| Compound | Space group | Functional | Surface energy [J/m²] |
|---|---|---|---|
| (10-10)-oriented Ge$_7$S$_3$ surface | P-3 | r²SCAN | 0.60 |